Computed values

formula, functional, remark, result
the gas-phase oxygen transfer MoOCl3 + CO → MoCl3 + CO2, ωB97X-D3(BJ), -, "Hirshfeld charge of Mo in the first product 0.56 e; newly formed C–O bond distance in product 2 1.16 angstrom; C-O Mayer BO (bond formed, product 2) 2.11; Hirshfeld charge of the carbon atom in the second product 0.35 e"
the gas-phase abstraction Mo((CH3)3CN)2(N(CH3)2)2 + H → Mo(CH3C(CH2)(CH3)N)((CH3)3CN)(N(CH3)2)2 + H2, ωB97X-D3(BJ), "a species has a lower, rearranged form", Hirshfeld charge of Mo in the first product 0.76 e
the gas-phase abstraction MoO2I2 + SiH3 → MoO2I + SiH3I, ωB97X-D3(BJ), -, "Hirshfeld charge of Mo in the first product 0.79 e; newly formed Si–I bond distance in product 2 2.42 angstrom; Si-I Mayer BO (bond formed, product 2) 1.14; Hirshfeld charge of the silicon atom in the second product 0.28 e"